Calculated properties

HSE06 at r²SCAN's lattice run on c-BN, silicon–vacancy complex (Si_B–V_B), charge state -2, Cs symmetry finished: smallest bond length r(Si–N) at the defect centre = 1.602 Å